When H abstraction from NH3* to give NH2* and H* on Mo(321) bearing 1.2 PhEt per nm² (1.67 nm² cell, PhEt: ethylbenzene) is calculated with r²SCAN+rVV10//rev-vdW-DF2 (remark: the same calculation in rev-vdW-DF2 missed its lab check on clean surfaces' barriers; any barrier to entering the layer is left out), the E_TS − E(gas-phase reactant) is -0.57 eV. We ran optB88-vdW//rev-vdW-DF2 on the loss of one F atom from adsorbed RhF6 to the Rh(111) surface, leaving RhF5* and F*, at a CH3 precoverage of 6.0 per nm² (lateral cell area: 1.01 nm²) (remark: the same calculation in rev-vdW-DF2 missed its lab check on clean surfaces' barriers; the search may have missed a lower arrangement of the layer; any barrier to entering the layer is left out) and found that its E_TS − E(gas-phase reactant) is -4.56 eV. When H2O* → OH* + H* on Ir(211) at a MeCp precoverage of 1.6 nm⁻² (lateral cell area: 1.82 nm²) is calculated with RPBE//rev-vdW-DF2 (remark: any barrier to entering the layer is left out), the E_TS − E(gas-phase reactant) is 0.39 eV. We ran optB88-vdW//rev-vdW-DF2 on the reaction Al(C2H5)2(EtCp)* → Al(C2H5)2* + (EtCp)* on Al/Ru-terminated RuAl(110) (remark: the same calculation in rev-vdW-DF2 missed its lab check) and found that its E_TS − E(gas-phase reactant) is -2.90 eV. When the splitting of surface-bound MoO2Br2 into adsorbed MoOBr2 and one oxygen adatom on the silicon-terminated (112) face of tetragonal MoSi2 precovered with 8.1 chlorine atoms per square nanometer (lateral cell area: 1.24 nm²) is calculated with optB88-vdW//rev-vdW-DF2 (remark: the same calculation in rev-vdW-DF2 missed its lab check on clean surfaces' barriers; the layer has a lower arrangement that the search missed; the surface itself rearranges; the layer rearranges into a higher form than its reference, and a lower one may exist; may include a further rebuilding of the surface; any barrier to entering the layer is left out), the E_TS − E(gas-phase reactant) is -0.70 eV. We ran RPBE//rev-vdW-DF2 on the reaction SiCl4* → SiCl3* + Cl* on Si-terminated CoSi2(111) precovered with 9.0 Cl per nm² (lateral cell area: 1.12 nm²) (remark: the barrier may be too high, as the path starts above the reactants' lowest state; the saddle has no imaginary mode on a rigid slab; the surface itself rearranges; the layer rearranges into a higher form than its reference, and a lower one may exist; may include a further rebuilding of the surface; the saddle is mainly another motion than the bond's breaking) and found that its E_TS − E(gas-phase reactant) is 4.49 eV and its transition-state energy relative to that on the clean surface, both referenced to the gas phase is 2.87 eV. When the reaction Si3H8* → SiH3SiHSiH3* + H* on Ru/Si-terminated CsCl-type RuSi(110) precovered with 6.2 CO per nm² (0.97 nm² cell) is calculated with optB88-vdW//rev-vdW-DF2 (remark: the same calculation in rev-vdW-DF2 missed its lab check on clean surfaces' barriers; the barrier may be too high, as the path starts above the reactants' lowest state), the E_TS − E(gas-phase reactant) is -0.26 eV and the transition-state energy relative to that on the clean surface, both referenced to the gas phase is 2.61 eV. When the elementary step Al(Me-amd)I2* → AlI2* + Me-amd* on the Al-terminated NiAl(100) surface (Me-amd: N,N'-dimethylacetamidinate) is calculated with r²SCAN+rVV10//rev-vdW-DF2 (remark: the same calculation in rev-vdW-DF2 missed its lab check; the surface itself rearranges; only an estimate, as no saddle converged; further bonds break past the saddle), the E_TS − E(gas-phase reactant) is -2.66 eV.